- aqueous [As(C2H4NO2)(OH)2], seesaw, singlet, ligand bound by 1 amine N and 1 carboxyl O; ligand, in any protonation state: glycinate: ωB97M-V/SMD//B3LYP-D4 with no outer waters WBI of the As–N bond to the ligand's amino group 0.59, WBI of the As–O bond to the ligand's carboxyl group 0.17, WBI_min(As–OH) 0.77, largest As–hydroxide Wiberg bond order 0.84